Computed values

Crystal & Symmetry & Case & Functional & Remark & Result \\
\hline
amorphous Ga-Zn mixed oxide with a molar Ga-to-Zn ratio of 5:1 & - & O atom (bonded to 3 Ga at 1.88 to 1.92 Å), defect-free, melt-quenched sample 6 & r²SCAN with semicore states & such values missed their lab check; a learned potential made the glass & ¹⁷O QCC (C_Q) 6.53 MHz \\
CaCuSn & Imm2 & r2SCAN-optimized geometry with lattice parameters a < c < b & LAK + Boltzmann transport with a constant mean free path & not checked against measurements & [ρ(B) − ρ(0)]/ρ(0) (orbital, B ⊥ J, mean of three axes, Bλ = 100 T nm) 3.0 %; [ρ(B) − ρ(0)]/ρ(0) (orbital, B ⊥ J, mean of three axes, Bλ = 1000 T nm) 90 %; longitudinal orbital magnetoresistance Δρ/ρ at Bℓ = 100 T nm, averaged over three axes 1.3 %; longitudinal orbital magnetoresistance Δρ/ρ at Bℓ = 1000 T nm, averaged over three axes 26 % \\
amorphous SiO$_{2}$ with 4.1 OH/nm² & - & band of the rock of CH3 bonded to C (mixed with the C-C stretch of CH3 bonded to C; the 2nd highest in wavenumber of 3 such; one mode per cell) at the reacting site after the step O-H* + SiMe3(OEt) → O-SiMe2(OEt)* + CH4, simulation cell of 1.5 nm² & r²SCAN+rVV10 & one small patch, and a learned potential made the glass; the product may have lower forms & band composition (share of the assigned motion) 47 % \\
rhombohedral LaAlO$_{3}$ & - & nitrogen–vacancy defect pair (N$_{O}$–V$_{Al}$), charge +2, atom: O with 1 N at 1.28 Å and 4 La at 2.67 to 3.00 Å, 1.3 Å from the defect & PBEsol ΔSCF on r²SCAN geometries & such values missed their lab check; less sure, as charge may have moved towards the hole & O 1s binding energy shift with respect to the pristine bulk 3.36 eV \\
elementary step cyclo[CH(O)CHCHCH$_{2}$CHCH]* → cyclo[CH(O)CHCHCHCHCH]* + H* on the Rh(100) surface & - & - & harmonic transition-state theory on rev-vdW-DF2 & this method missed its lab check on barriers & log₁₀ of the forward rate constant k$_{f}$ (s⁻¹) at 200 °C 9.5; log₁₀ of the forward rate constant k$_{f}$ (s⁻¹) at 300 °C 10.2; log₁₀ of the forward rate constant k$_{f}$ (s⁻¹) at 400 °C 10.7; log10 of the reverse rate constant in s⁻¹ at 300 °C, per site at unit coverages 4.3 \\
N$_{2}$H$_{4}$* + F* → NH$_{2}$NH* + HF* over Ir(211) at an F precoverage of 12.8 per nm² & - & A = 1.09 nm² & RPBE//rev-vdW-DF2 & the layer rearranges into a higher form than its reference, and a lower one may exist; an adsorbed state may be short-lived & reverse barrier referenced to the products adsorbed separately 0.96 eV \\
solid Al(C4H11N)(StBu)3 (C4H11N has SMILES CCN(C)C) & - & molecular crystal, space group Pbca, 8 formula units per primitive cell & rev-vdW-DF2 & this method missed its lab check on differences between like compounds; this functional's sublimation energies depend on the pseudopotentials & static sublimation energy without vibrational contributions 144.8 kJ/mol; latent heat of sublimation at 298 K, estimated by subtracting 2RT from the static energy 139.8 kJ/mol; crystal dissociation energy into unrelaxed monomers 153.0 kJ/mol; negative of the monomer deformation energy in the crystal (−E$_{def}$) -8.2 kJ/mol \\
amorphous In-Ga mixed oxide with a molar In-to-Ga ratio of 2:1 & - & O atom (bonded to 5 In; to 4 In without the defect; 3.93 Å from the defect) at interstitial H (charge +1; as a hydroxyl; nearest metals In at 2.5 Å, In at 2.6 Å, Ga at 2.6 Å, In at 3.0 Å and In at 3.3 Å) & r2SCAN meta-GGA & not checked against measurements; a learned potential made the glass; without the cell's charged background, about 0.2 eV higher per unit of positive charge; with the core hole its sign may differ & O 1s binding energy shift without final-state effects, relative to the O average in the defect-free film 0.07 eV; O 1s binding energy shift in the initial-state approximation, relative to the same atom without the defect 0.33 eV \\
selenium-substituted ZnO in the wurtzite structure at an anion-site concentration of 2.08% & - & unstressed, Zn$_{48}$O$_{47}$Se simulation cell, collective (uniform) polarization switching through a layered hexagonal intermediate structure & r²SCAN+rVV10 & - & average anion displacement relative to the cations 1.259 Å; effective charge per anion over the polarization reversal path -1.99 e \\
MoP & P$\bar{6}$m2 & boron diffusing interstitially, in the (001) plane, where transport is slowest & RPBE + harmonic transition-state theory on rescaled r²SCAN geometries and vibrations & not checked against measurements; most of the impurity would be trapped at vacancies, so a measured diffusivity would be lower & log₁₀[D(100 °C)/(m² s⁻¹)] -28.1; log₁₀[D(400 °C)/(m² s⁻¹)] -18.5; log₁₀[D(800 °C)/(m² s⁻¹)] -14.1; effective activation energy of diffusivity, −k$_{B}$ d(ln D)/d(1/T), at 400 °C 1.59 eV; log₁₀[D₀/(m² s⁻¹)] at 400 °C -6.6 \\
zinc-blende SiGe & F-43m & Ta on Si's site, an ordered alloy, charge 0, spin 1/2, about D2d symmetry, nucleus: Ge with 4 Si at 2.39 to 2.40 Å, 6.07 Å from the atom with the most spin, mean of 8 alike & HSE06 hybrid DFT & - & local spin population from Voronoi analysis 0.002 electrons \\
Al-terminated θ-CuAl$_{2}$(001)/Ta-terminated TaN(0001) (WC type) coincidence interface with Mn on the Cu site & - & one solute atom per 1.08 nm², with TaN strained 0.1% and -3.7% to fit a 3:15 surface-cell match at 15° rotation & RPBE & the same calculation in r2SCAN missed its lab check; an idealized interface, with no sites tried inside the TaN; may depend strongly on the coverage; the conductor would break within itself first; the fracture surfaces are metastable & Rice-Wang change in work of separation per solute atom, solute on the CuAl$_{2}$ fracture surface (negative if embrittling) -0.31 eV \\